We ran PBEsol on rescaled r2SCAN geometries on nitrogen trapped by the oxygen vacancy in ruthenium dioxide [P42/mnm, No. 136] (N at a site neighboring 3 Ru) (remark: not checked against measurements; run without spin, though r2SCAN would give the crystal moments) and found that its binding energy of interstitial N to the vacancy (positive if they attract, without zero-point energy) is 5.30 eV and its binding energy of interstitial N to the vacancy (positive if they attract, with zero-point energy from r2SCAN) is 5.31 eV.
When a Zn atom (bonded to 3 O; 3.94 Å from the defect) at an O vacancy (charge +2; the missing O was bonded to 3 In; nearest metals In at 2.1 Å, In at 2.2 Å, In at 2.4 Å, Ga at 3.2 Å and In at 3.3 Å) in amorphous InGaZnO4 is calculated with HSE06 on r2SCAN geometries (remark: such values missed their lab check; a learned potential made the glass), the quadrupole coupling C_Q of ⁶⁷Zn is 53.4 MHz.
When the (Cl(O)–F(O)) defect complex in alpha-alumina [R-3c, No. 167] (charge -1, spin 1/2, about C1 symmetry, nucleus: O with 3 Al at 1.76 to 1.85 Å, 2.6 Å from the atom with the most spin) is calculated with r2SCAN on HSE06 geometries (remark: this charge is never the stable one; in a test radical the isotropic part was over 25% off the all-electron value), the isotropic ¹⁷O hyperfine coupling a is -63.7 MHz and the axial ¹⁷O hyperfine coupling b (A∥ = a + 2b) is -6.84 MHz.
When the (P(N)–Ga(i)) defect complex in gallium nitride (N↑ − N↓ equivalent to 1 μB at q = +2 and 0 μB at q = +1) is calculated with HSE06 + one-dimensional multiphonon theory (remark: one charge is never the lowest (negative U); depends on where the coupling is taken; such values missed their lab check badly, and real capture can be far faster), the direct multiphonon capture cross-section at 300 K (hole capture at charge +1) is 1.4e-20 cm², the direct multiphonon capture cross-section at 150 K (hole capture at charge +1) is 4.4e-22 cm², the direct multiphonon capture cross-section at 450 K (hole capture at charge +1) is 1.3e-19 cm², the direct multiphonon capture coefficient at 300 K (hole capture at charge +1) is 1.4e-13 cm³/s and the activation energy of the capture cross-section near 300 K (hole capture at charge +1) is 0.14 eV.
We ran HSE06 ΔSCF on r2SCAN+rVV10 geometries on an N atom (in C8H20N2OTa; bonded to C and Ta; accepting an H bond from O) of the adsorbed product of the step O-Ta(NtBu)(NEt2)2* + H2O → O-Ta(NtBu)(NEt2)(OH)* + HNEt2 (earlier: Ta(NtBu)(NEt2)3 binds at O-H and loses NEt2 as HNEt2) on hydroxyl-terminated hexagonal La2O3(0001) with a surface OH density of 10.0 nm⁻² (θ = 0.83 nm⁻²) (remark: not checked against measurements; one of several forms of this termination; the surface is metastable, as it has a lower form; the product may have lower forms; a little less sure, as it converged slowly) and found that its core-level N 1s binding-energy shift (relative to N bonded to C and Ta in gaseous Ta(NtBu)(NEt2)3) is -1.69 eV.
When the recoil ejection of Br from the surface of Br-modified Si(100) (5.1 Br atoms/nm² added to the clean p(2×2) buckled-dimer surface) (outward normal impulse on an outermost bromine atom bound to 1 surface silicon atom, 1.18 nm² simulation cell at 0 K) is calculated with PBEsol on r2SCAN geometries (remark: the same calculation in r2SCAN missed its lab check on differences between elements' cohesive energies), the frozen-atom removal energy (to take neutral Br far away with every atom frozen) is 3.76 eV.
When Cu migration by the vacancy mechanism in Ni2Al3 [P-3m1] (on Ni's site, paired with a vacancy of Ni) is calculated with r2SCAN meta-GGA (remark: not checked against measurements; activation energies built on it missed their lab check), the migration barrier (within the (001) plane) is 2.87 eV, the upper bound on the migration barrier (in all three dimensions) is 2.88 eV and the top of the highest hop in which the guest moves (above the lowest guest-vacancy pair) is 2.08 eV.
We ran transition-state theory on PBEsol with r2SCAN+rVV10's prefactor on an isolated Al adatom at the B-type step (triangular microfacet) on Re(0001) (remark: the same calculation in r2SCAN+rVV10 missed its lab check on barriers) and found that its rate per path of hopping on the terrace (25 °C) is 9.7e+08 s⁻¹, its rate per path of hopping on the terrace (100 °C) is 5.1e+09 s⁻¹, its rate per path of hopping on the terrace (250 °C) is 3.4e+10 s⁻¹ and its rate per path of hopping on the terrace (400 °C) is 9.9e+10 s⁻¹.
When an O atom (bonded to 1 In and 2 Ga; to 2 In and 2 Ga without the defect; 3.88 Å from the defect) at an O vacancy (charge 0; the missing O was bonded to 1 In and 2 Ga; nearest metals In at 1.5 Å, Ga at 1.9 Å, In at 3.2 Å, Ga at 3.2 Å and Ga at 3.4 Å) in indium gallium oxide (amorphous, 2 In per 1 Ga) is calculated with r2SCAN meta-GGA (remark: not checked against measurements; a learned potential made the glass; includes a lasting rearrangement of the glass; with the core hole its sign may differ), the initial-state O 1s binding-energy shift (relative to its element's mean in the defect-free film) is 0.43 eV and the initial-state O 1s binding-energy shift (relative to the same atom without the defect) is -0.44 eV.
When Ag substituting for Ir at the Σ5 (310)[001] symmetric tilt grain boundary in IrAl with the CsCl structure (1 solute atom per 0.85 nm²) is calculated with DFT (PBEsol) (remark: not checked against measurements), the segregation energy from a substitutional site in bulk IrAl (negative if bound) (most stable site) is -0.83 eV.
When Ni_i in amorphous Zr2Al2O7 (charge state q = 0, arithmetic mean over cells) is calculated with r2SCAN meta-GGA (remark: a learned potential made the glass; charge or spin leaves the guest in some cells; an electronic state is unsure), the Bader charge of Ni (at the transition state of migration) is 0.52 e, the net spin moment (at the transition state of migration) is 0.0 μB, the distance from Ni to its nearest atom (at the transition state of migration) is 1.93 Å and the strain energy of the glass (at the transition state of migration) is 1.78 eV.
We ran r2SCAN meta-GGA on Ir_i in amorphous ZnSnO3 (charge state q = +3, lowest-energy site per supercell, averaged over supercells) (remark: a learned potential made the glass) and found that its Bader charge of Ir is 1.43 e and its net spin moment is 0.0 μB.
When Ti(N(CH3)2) adsorbed on Al-terminated Al3Ti(110) precovered with 8.6 C per nm² (1.4 nm² cell) is calculated with r2SCAN+rVV10//rev-vdW-DF2 (remark: the same calculation in rev-vdW-DF2 missed its lab check on clean surfaces; the surface itself rearranges; the layer rearranges into a lower form than its reference; the program warned about an electronic state; the layer has a lower arrangement that the search missed; may include a further rebuilding of the surface), the change in adsorption energy from the clean surface (positive if weaker) is -1.90 eV.
We ran HSE06 hybrid DFT on V_Ga near the interface of Al2SiO5 with the (0001) face of GaN (interface 1: Ga-polar GaN(0001) against Al2SiO5, site 0.8 Å into GaN with 3 N and 1 O neighbours) (remark: one site in one model; a metastable level; the defect moves or rebonds away from this site; includes a wider rearrangement of the stack; not converged with the cell's size; this method missed its lab check) and found that its transition level above valence band of amorphous Al2SiO5 (+2/+1) is 2.01 eV and its transition level below conduction band of amorphous Al2SiO5 (+2/+1) is 3.70 eV.
We ran rev-vdW-DF2 on SiH3SiH2 adsorbed on the Si-terminated NiSi2(111) surface pre-covered by 15.6 Ni nm⁻² (periodic surface cell of 1.15 square nanometres) and found that its shortest bond from adsorbate Si to surface Ni is 2.32 Å, its shortest bond from adsorbate H to surface Ni is 1.62 Å, its longest Si-H bond length within the adsorbate is 1.66 Å and its Si-Si bond length within the adsorbate is 2.31 Å.
We ran harmonic transition-state theory on r2SCAN+rVV10//rev-vdW-DF2 on N loss from adsorbed HCN to give CH* and N* on Al/Co-terminated CoAl(110) with 14.3 atoms/nm² of predeposited Al (periodic surface cell of 0.91 square nanometres) (remark: the same calculation in rev-vdW-DF2 missed its lab check on clean surfaces' barriers; the slab's lower magnetic state isn't used) and found that its log10 of the forward rate constant in s⁻¹ (200 °C) is 5.0, its log10 of the forward rate constant in s⁻¹ (300 °C) is 6.5, its log10 of the forward rate constant in s⁻¹ (400 °C) is 7.5 and its log10 of the reaction probability per collision from the gas (300 °C) is 0.0.
We ran HSE06 hybrid DFT on the Os(Ti) defect in rutile (titanium dioxide) (charge +2, spin 1, about C2h symmetry, nucleus: Ti with 6 O at 1.84 to 2.09 Å, 3.05 Å from the atom with the most spin, mean of 2 alike) and found that its net spin on the atom (in its Voronoi cell) is 0.007 electrons, its net s spin on the atom (in its PAW sphere) is 0.003 electrons, its net p spin on the atom (in its PAW sphere) is 0.004 electrons and its net d spin on the atom (in its PAW sphere) is 0.002 electrons.
When the reaction Ir(Me-amd)(CO)2* → Ir(CO)2* + Me-amd* on Ir(111) precovered with 7.4 O per nm² (1.61 nm² cell, Me-amd: N,N'-dimethylacetamidinate) is calculated with r2SCAN+rVV10//rev-vdW-DF2 (remark: the same calculation in rev-vdW-DF2 missed its lab check on clean surfaces' barriers; DFT didn't follow the whole path), the activation barrier from the adsorbed reactant is 1.02 eV and the energy of the transition state relative to the gas-phase reactant is -1.98 eV.
When Ta on Hf's site next to interstitial H in HfO2 [Pca21] (charge -2, C1 symmetry, local vibrational mode: the highest of 3) is calculated with r2SCAN meta-GGA, the harmonic wavenumber is 1901 cm-1 and the harmonic wavenumber (D in place of the defect's H) is 1352 cm-1.
When orthorhombic antipolar Hf0.5Zr0.5O2 (space group No. 61, Pbca) containing magnesium on 3.12% and tungsten on 3.12% of its cation sites (unstressed, disorder represented by a single Hf15Zr15MgWO64 quasirandom cell) is calculated with r2SCAN meta-GGA (remark: not checked against measurements), the energy relative to the polar Pca21 phase is -11.7 meV per formula unit.
When a single adatom of Co on Ru(0001) with one quarter of its top-layer sites taken by Zn is calculated with RPBE (remark: the same calculation in r2SCAN+rVV10 missed its lab check on metal adatoms; the added element's arrangement is assumed), the adsorption energy from the free atom (negative if bound) is -3.643 eV.
When interstitial H in cubic BAs [F-43m] (charge +1, Cs symmetry) is calculated with PBEsol at r2SCAN's lattice, the bond length H-B (at the defect, 64-site cell, one k-point) is 1.258 Å.
We ran HSE06 hybrid DFT on H interstitial near the nitrided SiO2–4H-SiC(11-20) interface (2.3 Å from interface 1 in a-SiO2, bonded to 1 N for q = +1 and to 1 Si for q = -1) (remark: one site in one model; a metastable level; its depth differs with its charge; this method missed its lab check; includes rebonding) and found that its vertical level above valence band of 4H-SiC (charge -1 to 0) is -0.19 eV, its relaxation energy after the vertical transition (charge -1 to 0) is 1.71 eV and its mass-weighted displacement ΔQ between the charge states (0/-1) is 5.9 amu^½ Å.
When an O atom (bonded to 3 Al at 1.80 to 1.83 Å; 4.6 Å from the defect's centre; 0.2 Å into the amorphous Al2O3 from the interface) at an O vacancy (charge 0; 2.2 Å into the amorphous InGaZn4O7 from the interface) in a stack of a-Al2O3/a-InGaZn4O7 stack is calculated with r2SCAN ΔSCF on HSE06 geometries (remark: atoms' shifts narrowly missed their lab check; one small model of the interface), the core-level O 1s binding-energy shift (relative to the mean line inside the amorphous Al2O3 without the defect) is 1.01 eV.
We ran r2SCAN meta-GGA on Au at an Ru site in a-Ru70Ta30 (averaged over the different sites) (remark: a learned potential made the glass) and found that its Bader charge of Au is -0.85 e, its Bader volume of Au is 17.9 Å³, its magnetic moment of Au is 0 μB and its distance from Au to its nearest atom is 2.61 Å.
We ran harmonic transition-state theory on RPBE//rev-vdW-DF2 on the reaction MoCl4* + SiCl3* → MoCl3* + SiCl4* on Si-terminated Mo5Si3(110) (remark: close to its periodic image, so may depend on the cell's size; the barrier may be far too high, as the path may not begin at the reactant's lowest pose; the path's real top is probably higher; only an estimate, as no saddle converged) and found that its log10 of the backward rate constant in s⁻¹ (300 °C, per site at unit coverages) is -10.9.
We ran r2SCAN meta-GGA on heavily As-doped diamond (Fd-3m, doping concentration 2.8 × 10²¹ cm⁻³, 1.56% of C lattice sites) (neutral dopants arranged periodically, fixed undoped r2SCAN cell, without spin-orbit interaction) (remark: not checked against measurements) and found that its shift of the valence band edge on doping (aligned at the host's cores) is -0.005 eV, its spectral weight kept by the valence band edge is 97 %, its share of the valence band edge on As is 2.3 %, its shift of the conduction band edge on doping (aligned at the host's cores) is -0.215 eV, its spectral weight kept by the conduction band edge is 97 % and its share of the conduction band edge on As is 8.0 %.
When an O atom (bonded to 4 Zn; 3.81 Å from the defect) at interstitial H (charge -1; as a hydroxyl; nearest metals Zn at 2.3 Å, Zn at 2.5 Å, Zn at 2.8 Å, Zn at 3.0 Å and Zn at 3.4 Å) in gallium zinc oxide (amorphous, 1 Ga per 5 Zn) is calculated with HSE06 on r2SCAN geometries (remark: such values missed their lab check; a learned potential made the glass; metals trap two of the electrons, and in HSE06 such forms are almost never as stable as charge +1; includes a lasting rearrangement of the glass), the quadrupole coupling C_Q of ¹⁷O is 5.32 MHz.
We ran PBEsol on HSE06 geometries on As on Si's site next to Ti on Si's site in 4H-SiC [P63mc] (4H polytype, charge 0, spin 1/2, on the hexagonal site of Si and the quasi-cubic site of Si, about Cs symmetry, nucleus: Si with 4 C at 1.85 to 1.91 Å, 2.96 Å from the atom with the most spin, mean of 2 alike) and found that its net spin on the atom (in its Voronoi cell) is 0.014 electrons.
When an N atom (bonded to H and 2 C, and to Mo of the surface) of intact adsorbed HNEt2 on pristine Mo(110) (θ = 0.89 nm⁻²) is calculated with PBEsol ΔSCF on r2SCAN+rVV10 geometries (remark: its lab check passed, but had no case like this), the core-level N 1s binding energy (from the Fermi level, calibrated to one measured line) is 399.87 eV.
We ran LAK on r2SCAN geometries on an O atom (bonded to 2 In and 2 Zn; 2.97 Å from the defect) at an O vacancy (charge +2; the missing O was bonded to 1 In, 1 Ga and 1 Zn; nearest metals Ga at 1.8 Å, Zn at 2.1 Å, In at 2.4 Å, Zn at 3.3 Å and In at 3.4 Å) in amorphous 5:1:3 indium-gallium-zinc oxide (remark: such values missed their lab check; a learned potential made the glass) and found that its quadrupole coupling C_Q of ¹⁷O is 3.52 MHz.
When the (Si(Ga)–Si(Ga)) defect complex in gallium phosphide (most stable configuration of each charge state) is calculated with r2SCAN meta-GGA (remark: not checked against measurements), the transition level above valence band (+1/0) is 1.76 eV, the pressure coefficient of the transition level's height above the valence band (+1/0) is 2 meV/GPa and the pressure coefficient of the transition level's depth below the conduction band (+1/0) is -21 meV/GPa.